DFT results

With r2SCAN+rVV10, we obtain for CrCs2I4 [#64] (remark: the magnetic order is undecided) a largest atomic magnetic moment of 3.74 Bohr magnetons, a magnetisation μ0M of 0.15 T and an energy of the lowest non-ferromagnetic order relative to the ferromagnetic state of 0.0 meV per magnetic atom.
Calculations on Mg2MnH7 [P-42m] with r2SCAN yield a ρ of 2.50 g/cm3, an energy relative to competing phases of 26 meV per atom and a cohesive energy of 2.49 eV atom⁻¹.